PBEsol on rescaled r2SCAN geometries predicts that the Ti-N pair (Ti on Al's site and interstitial N) in CuAl2 (I4/mcm) (θ phase structure, 96-site supercell, 3.99 Å apart, sharing no host neighbours, N beside 4 Al) (remark: not checked against measurements) has an E_bind (> 0 attractive, < 0 repulsive) of -0.245 eV.
rev-vdW-DF2 on r2SCAN+rVV10 geometries gives a single S atom on freestanding 1L h-BN with one V_B defect (remark: barely checked against measurements) an E_b (most stable site, vs. free atom, positive when bound) of 6.78 eV and an energy relative to an adatom on the pristine sheet, at its deepest site of -5.80 eV.
r²SCAN predicts that the W-C pair (W on Ru's site and interstitial C) in Ru (P63/mmc) (96-site supercell, 4.54 Å apart, sharing 1 host neighbour, C beside 6 Ru) (remark: not checked against measurements; may not be converged with the k-mesh) has an E_bind (> 0 attractive, < 0 repulsive) of 0.005 eV.
RPBE on rescaled r2SCAN geometries gives the Ru_Al–F_Al pair (with F off-center) in Al (Fm3̄m) (108-site supercell, pair separation 4.35 Å, lattice-site separation 2.82 Å, no common host neighbors, F coordinated by 3 Al) (remark: the same calculation in r2SCAN missed its lab check on indium's pairs in Cu and Ag; may include binding to the vacancy beside F; may not be converged with the k-mesh) an E_bind (> 0 attractive, < 0 repulsive) of -0.028 eV.
RPBE on rescaled r2SCAN geometries gives the interstitial-interstitial B–C complex in Mo (Im3̄m) (supercell of 108 sites, d(B–C) = 1.58 Å, no host neighbors in common, CN(B–Mo) = 4, CN(C–Mo) = 4) (remark: not checked against measurements; the interaction reaches far, so further shells and periodic images may matter) an E_bind (> 0 attractive, < 0 repulsive) of -0.958 eV.
r2SCAN+rVV10 predicts that one B atom on free-standing monolayer h-BN with a four-atom hole (one N and its three neighbours) whose 6 rim atoms are replaced by O (remark: barely checked against measurements) has an E_b (most stable site, vs. free atom, positive when bound) of 2.51 eV and an energy relative to an adatom on the pristine sheet, at its deepest site of -1.87 eV.
PBEsol on rescaled r2SCAN geometries predicts that the Ti-O pair (Ti on Al's site and interstitial O) in RuAl (Pm-3m) (CsCl type structure, 108-site supercell) (remark: not checked against measurements) has an E_bind for the most energetically favourable geometry found (positive if bound) of 0.323 eV.
rev-vdW-DF2 on r2SCAN+rVV10 geometries predicts that free-standing monolayer 1H-MoS₂ with one Nb_Mo substitutional defect and one adsorbed Sr atom (remark: the same calculation in r2SCAN+rVV10 missed its lab check) has an adsorption energy at the most stable site, relative to the isolated atom (positive = bound) of 3.09 eV, a saddle-point energy for permeation relative to the free atom of 6.12 eV, an energy at the most stable site relative to an adatom on the pristine sheet of -1.79 eV and a saddle-point energy for permeation through the sheet, relative to an adatom on the pristine sheet of 7.42 eV.